Simulation summary

## Al substituting for Si close to the interface of SiO₂ with the polar 4H-SiC surfaces, 1.4 Å from the SiO₂/4H-SiC(000-1) interface (C face, interface 2), on the SiC side, site bonded to 4 C
TASK results
remark: one site in one model; the same calculation in HSE06 missed its lab check
0/-1 CTL referenced to the 4H-SiC VBM: 0.68 eV

## near-interface V_Si at Al₂O₃/4H-SiC(0001), Si-terminated (0001) 4H-SiC/Al₂O₃ interface 1, site 5.9 Å from it on the 4H-SiC side, bonded to 4 C
r2SCAN meta-GGA results
remark: one site in one model; one charge is only metastable; the same calculation in HSE06 missed its lab check
-3/-4 CTL referenced to the 4H-SiC VBM: 2.80 eV